| Formula | Symmetry | Method | Remark | Result |
|---|---|---|---|---|
| bilayer TiCl2 | - | r2SCAN+rVV10 | - | work of separation 0.201 J/m2; interlayer sliding stiffness 12.2 GPa/nm; vdW gap between facing atomic planes 3.02 Å |
| interface of MgSe with GaAs on a (110) In0.3125Ga0.6875As substrate | - | HSE06 + SOC | - | valence band step from GaAs to MgSe -1.89 eV; computed bandgap of MgSe 3.50 eV; computed bandgap of GaAs 0.852 eV |
| BP (110) with a Zr5Si3 overlayer | - | r2SCAN | - | interface energy E_int 1.19 J/m2 |
| Ti6SnN3 | P63/mmc | r2SCAN | - | ρ 5.68 g/cm^3; decomposition energy (negative if stable) 56 meV/atom; cohesive energy 5.89 eV atom⁻¹; density of states at the Fermi energy 0.72 per eV per atom |
| Fm-3m BaF2(111) on Pnma LaAsTe(001) | - | r2SCAN+rVV10 | - | work of separation 0.842 J/m2; smallest cross-interface atomic separation 2.44 Å; interfacial dipole -2.12 eV |
| MgSe/AlAs on In0.3125Ga0.6875As(110) | - | HSE06 + SOC | this method failed a lab check: barrier for electrons | conduction band step from MgSe to AlAs -0.0560 eV |
| NaSr2CuTi2Ta2O12 | P42/n | r2SCAN | - | K0 174 GPa |
| cubic Cu (111)/rhombohedral Al2O3 (0001) interface, coincidence cell 2 | - | r2SCAN+rVV10 | - | smallest cross-interface atomic separation 2.37 Å; interfacial dipole 0.396 eV |
| cubic ZnGa2O4 (100)/cubic Co3O4 (100) | - | r2SCAN+rVV10 with HSE06 band edges | - | valence band step from Co3O4 to ZnGa2O4 -1.49 eV; conduction band step from Co3O4 to ZnGa2O4 -0.269 eV |
| orthorhombic CaTiO3 (010)/orthorhombic ZnGeN2 (010) interface | - | r2SCAN+rVV10 | - | work of separation 2.41 J/m2; smallest cross-interface atomic separation 1.88 Å; interfacial dipole -0.203 eV |
| tetragonal SnO2 (110)/tetragonal MnF2 (110) | - | r2SCAN+rVV10 with HSE06 band edges | - | valence band step from MnF2 to SnO2 -0.859 eV; conduction band step from MnF2 to SnO2 -2.82 eV |
| cubic Ag (111)/monoclinic CaGa4O7 (110) interface | - | r2SCAN+rVV10 | - | smallest cross-interface atomic separation 2.35 Å; interfacial dipole -0.0811 eV |